SiF3I(a) → SiF3(a) + I(a) on the Si-terminated (10-12) face of TaSi2 / rev-vdW-DF2 (remark: this method missed its lab check) / activation barrier from the adsorbed reactant: 0.23 eV / energy of the transition state relative to the gas-phase reactant: -0.12 eV
decomposition of surface-bound CHOH to surface-bound COH and hydrogen adatom on Ru(10-15) / RPBE//rev-vdW-DF2 / activation barrier from the adsorbed reactant: 0.35 eV
decomposition of surface-bound CH3C(O)CHC(CH2)O to surface-bound CH2C(O)CHC(CH2)O and hydrogen adatom on Mo(321) / rev-vdW-DF2 (remark: this method missed its lab check) / activation barrier from the adsorbed reactant: 0.55 eV
Cl atom transfer from adsorbed SiCl3I to the Si-terminated C54-TiSi2(111) surface, leaving SiCl2I* / optB88-vdW//rev-vdW-DF2 (remark: the same calculation in rev-vdW-DF2 missed its lab check) / activation barrier from the adsorbed reactant: 0.54 eV / energy of the transition state relative to the gas-phase reactant: -0.04 eV
dissociation step O2(a) → 2 O(a) over Rh(111) with an adlayer of 2.0 CH2CHCH2 per nm², 1.01 nm² cell / RPBE//rev-vdW-DF2 / activation barrier from the adsorbed reactant: 0.09 eV / reverse activation barrier from the separately adsorbed products: 2.67 eV
MoOBr* → MoO* + Br* on the Si-terminated (10-11) surface of hexagonal MoSi2 / rev-vdW-DF2 (remark: this method missed its lab check; the surface itself rearranges) / activation barrier from the adsorbed reactant: 0.97 eV
IrCl(CO)2* dissociation into IrCl(CO)* and CO* on Ir(111) / r²SCAN+rVV10//rev-vdW-DF2 (remark: the same calculation in rev-vdW-DF2 missed its lab check) / activation barrier from the adsorbed reactant: 0.40 eV
Ti(HCl)(NH2)* formation from Ti(NH3)Cl* on N/Ti-terminated TiN(100) / RPBE//rev-vdW-DF2 / activation barrier from the adsorbed reactant: 1.79 eV
CH2CH* dissociation into CH2* and CH* on Cu(111) / rev-vdW-DF2 (remark: this method missed its lab check) / activation barrier from the adsorbed reactant: 1.62 eV